Calculations on L21 SnTiPd2 (r²SCAN-relaxed geometry) with RPA yield a cohesive energy per atom of 4.45 eV atom⁻¹. With r²SCAN+rVV10, we obtain for weissbergite (TlSbS2) (P-1) a cohesive energy per atom of 3.24 eV atom⁻¹. With r²SCAN+rVV10, we obtain for montebrasite (LiAlPO5H) a cohesive energy per atom of 5.43 eV atom⁻¹. With r²SCAN+rVV10, we obtain for NaMgF3 (Pnma) a cohesive energy per atom of 4.67 eV atom⁻¹. Calculations on zinc-blende GaP (F-43m, #216) (r²SCAN-relaxed geometry) with AFQMC yield a cohesive energy per atom of 3.76 eV atom⁻¹. As measured, GaP (F-43m) has a cohesive energy of 174 kcal/mol (zincblende). With r²SCAN, we obtain for rutile SnO2 (P42/mnm) a cohesive energy per atom of 4.81 eV atom⁻¹. Measurements on SnO2 (P42/mnm) find a cohesive energy of 1381.1 kJ/mol (standard enthalpy of atomisation at 298 K). With r²SCAN+rVV10, we obtain for LaCu2 (P6/mmm) a cohesive energy per atom of 4.34 eV atom⁻¹. Calculations on Heusler Co2MnSi (Fm-3m) with r²SCAN yield a cohesive energy per atom of 4.81 eV atom⁻¹.